When Co5Si3 (space group Cmmm) is calculated with SevenNet-l3i5 (machine-learned potential), the Voigt–Reuss–Hill shear modulus is 92.72 GPa, the VRH-averaged elastic modulus E is 243.8 GPa, the Poisson's ratio (Hill) is 0.315, the longitudinal sound velocity v_l (polycrystalline) is 6.820 km s⁻¹, the shear sound speed (polycrystalline) is 3.546 km s⁻¹ and the Debye temperature from elastic constants is 536.7 K.
We ran MACE-MPA-0 (machine-learned potential) on Ca2CdAsBi (space group Cmc21) and found that its Voigt–Reuss–Hill shear modulus is 20.37 GPa, its VRH-averaged elastic modulus E is 52.06 GPa, its Poisson's ratio (Hill) is 0.278, its longitudinal sound velocity v_l (polycrystalline) is 3.447 km s⁻¹, its shear sound speed (polycrystalline) is 1.913 km s⁻¹ and its Debye temperature from elastic constants is 207.8 K.